DFT results

PBEsol gives Ba4PI4Br (C2/m) a lowest q = 0 optical phonon frequency ν_opt (minus sign if imaginary) of 15.85 cm⁻¹, an average high-frequency dielectric constant of 4.297 and an isotropically averaged refractive index n(λ → ∞) of 2.073.
MACE-MPA-0 (machine-learned potential) gives tetragonal CdCoSnSe4 (I-4) (remark: not the ground state) a lowest q = 0 optical phonon frequency ν_opt (minus sign if imaginary) of 52.69 cm⁻¹.